DFT results

* hexagonal La2O3, chromium replacing lanthanum (Cr_{La}), net spin 1 μB at charge +4 and 0 μB at charge +3: HISS (remark: an unsure charge correction; the host also self-traps holes; such values missed their lab check) vertical photoionization energy for hole emission from charge state +4 2.09 eV
* ordered Hf0.5Zr0.5O2 (Pc, monoclinic), zirconium–oxygen divacancy (V_{Zr}–V_{O}), on the O site with 2 Hf + 1 Zr neighbours at a mean 2.11 Å, net spin 0 μB at charge +2 and 1 μB at charge +1, in a metastable form at charge +2: HISS (remark: a lower electronic state was found; the host also self-traps holes; such values missed their lab check) vertical photoionization energy for hole emission from charge state +2 2.39 eV